First-principles data

Q: What does LAK + Landauer transport give for Cu solute at the bcc Mo Σ3 (110) twist boundary (taking the place of molybdenum atoms, 1.19 solute atoms per square nanometre) (remark: the same calculation in r2SCAN missed its lab check on pure metals' clean boundaries; may not be converged)?
A: The RA_doped − RA_clean is 0.064 fΩ m², the Sharvin-corrected specific resistance is 0.855 fΩ m², the mean reflection coefficient for electrons is 48.7 % and the G/A (Landauer) is 0.5700 ×10¹⁵ S/m².

Q: What does r2SCAN + Landauer transport give for Mo at the (21-31) twin boundary in hcp Ru (substituting for Ru, 1.07 solute atoms per nm²) (remark: this method missed its lab check on pure metals' clean boundaries; may not be converged)?
A: The RA_doped − RA_clean is 0.019 fΩ m², the Sharvin-corrected specific resistance is 0.786 fΩ m², the mean reflection coefficient for electrons is 54.4 % and the G/A (Landauer) is 0.6920 ×10¹⁵ S/m².

Task: estimate the PBEsol + Landauer transport result for interstitial F at the Σ7 (321)[-111] symmetric tilt grain boundary in CsCl-type RuAl (GB solute coverage = 1.0 atoms nm⁻²) (remark: the same calculation in r2SCAN missed its lab check on pure metals' clean boundaries; may not be converged).
Answer: RA_doped − RA_clean -0.050 fΩ m², Sharvin-corrected specific resistance 1.02 fΩ m², mean reflection coefficient for electrons 58.3 % and G/A (Landauer) 0.5699 ×10¹⁵ S/m²

Task: estimate the LAK + Landauer transport result for Mg at the Σ13 (320)[001] symmetric tilt grain boundary in fcc Cu (substituting for Cu, 4.34 solute atoms per nm²) (remark: the same calculation in r2SCAN missed its lab check on pure metals' clean boundaries; may not be converged).
Answer: RA_doped − RA_clean 0.038 fΩ m², Sharvin-corrected specific resistance 0.158 fΩ m², mean reflection coefficient for electrons 15.6 % and G/A (Landauer) 0.9827 ×10¹⁵ S/m²

Task: estimate the PBEsol + Landauer transport result for cobalt incorporated on the aluminum sublattice at the Σ5 (310) symmetric tilt grain boundary about [001] in CsCl-type NiAl (GB solute coverage = 1.29 atoms nm⁻²) (remark: the same calculation in r2SCAN missed its lab check on pure metals' clean boundaries; the functionals differ widely on the added resistance; what a magnetic solute adds depends strongly on the functional; may not be converged).
Answer: RA_doped − RA_clean 0.094 fΩ m², Sharvin-corrected specific resistance 0.650 fΩ m², mean reflection coefficient for electrons 39.6 % and G/A (Landauer) 0.6086 ×10¹⁵ S/m²

Q: What does LAK + Landauer transport give for S substituting for Si at the (011) twin boundary in C54 TiSi2 (coverage of 0.88 solute atoms per nm², with c the longest axis and a the shortest) (remark: the same calculation in r2SCAN missed its lab check on pure metals' clean boundaries; the solute hardly binds there; the solute's site lies off the boundary plane; may not be converged)?
A: The RA_doped − RA_clean is 0.084 fΩ m², the Sharvin-corrected specific resistance is 0.898 fΩ m², the mean reflection coefficient for electrons is 35.6 % and the G/A (Landauer) is 0.3964 ×10¹⁵ S/m².

Q: What does PBEsol+SOC + Landauer transport give for W at the Σ11 (113)[1-10] STGB in fcc Ir (taking the place of iridium atoms, 2.72 solute atoms per square nanometre) (remark: the same calculation in r2SCAN missed its lab check on pure metals' clean boundaries; may not be converged)?
A: The RA_doped − RA_clean is 0.131 fΩ m², the Sharvin-corrected specific resistance is 0.459 fΩ m², the mean reflection coefficient for electrons is 47.1 % and the G/A (Landauer) is 1.025 ×10¹⁵ S/m².

Q: What does r2SCAN + Landauer transport give for zinc substituted for silicon at the (110) twin boundary in MnP-structured NiSi (GB solute coverage = 2.94 atoms nm⁻²) (remark: this method missed its lab check on pure metals' clean boundaries; may not be converged)?
A: The RA_doped − RA_clean is 0.21 fΩ m², the Sharvin-corrected specific resistance is 1.38 fΩ m², the mean reflection coefficient for electrons is 45.5 % and the G/A (Landauer) is 0.3300 ×10¹⁵ S/m².

Task: estimate the LAK + Landauer transport result for Cu substituting for Al at the asymmetric 31° grain boundary (-5 -3 4)/(-3 2 1) in θ-CuAl2 (lowest-energy candidate structure, antisites per unit area: 3.63 nm⁻²) (remark: the same calculation in r2SCAN missed its lab check on pure metals' clean boundaries; includes any change in the boundary's own structure).
Answer: RA_doped − RA_clean 0.129 fΩ m²

Task: estimate the LAK + Landauer transport result for Ni substituting for Si at the Σ11 (113)[1-10] symmetric tilt grain boundary in fluorite CoSi2 (GB solute coverage = 2.13 atoms nm⁻²) (remark: the same calculation in r2SCAN missed its lab check on pure metals' clean boundaries; may not be converged).
Answer: RA_doped − RA_clean -0.57 fΩ m², Sharvin-corrected specific resistance 1.50 fΩ m², mean reflection coefficient for electrons 54.3 % and G/A (Landauer) 0.3634 ×10¹⁵ S/m²

Q: What does PBEsol + Landauer transport give for substitutional Cl on Sc sites at the Σ5 (310)[001] STGB in L1₂ Al3Sc (GB solute coverage = 0.95 atoms nm⁻²) (remark: the same calculation in r2SCAN missed its lab check on pure metals' clean boundaries; may not be converged)?
A: The RA_doped − RA_clean is 0.2 fΩ m², the Sharvin-corrected specific resistance is 1.96 fΩ m², the mean reflection coefficient for electrons is 53.2 % and the G/A (Landauer) is 0.2721 ×10¹⁵ S/m².

Q: What does LAK + Landauer transport give for interstitial C at the asymmetric 35.4° grain boundary (1 -4 1)/(-11 -4 5) (Σ27) in fcc Rh (site ranked 41 of 129 from the most stable by a learned potential, 1.09 solute atoms per nm²) (remark: the same calculation in r2SCAN missed its lab check on pure metals' clean boundaries)?
A: The RA_doped − RA_clean is 0.026 fΩ m², the Sharvin-corrected specific resistance is 0.458 fΩ m², the average electron reflection coefficient, incident from the (1 -4 1) grain is 52.4 %, the average electron reflection coefficient, incident from the (-11 -4 5) grain is 51.9 % and the G/A (Landauer) is 1.138 ×10¹⁵ S/m².

Task: estimate the LAK + Landauer transport result for interstitial C at the asymmetric 52.2° grain boundary (3 -4 0)/(2 -11 10) (Σ75) in bcc W (site ranked 96 of 135 from the most stable by a learned potential, 0.66 solute atoms per nm²) (remark: the same calculation in r2SCAN missed its lab check on pure metals' clean boundaries).
Answer: RA_doped − RA_clean -0.026 fΩ m², Sharvin-corrected specific resistance 1.98 fΩ m², average electron reflection coefficient, incident from the (3 -4 0) grain 58.5 %, average electron reflection coefficient, incident from the (2 -11 10) grain 58.3 % and G/A (Landauer) 0.2950 ×10¹⁵ S/m²